Computed values

According to r²SCAN+rVV10, Cl substituting for O (next to 2 Zr) in Ba3Zr2TaO9 (P-3m1) (1 in 18) has a substitution energy of 4.36 eV.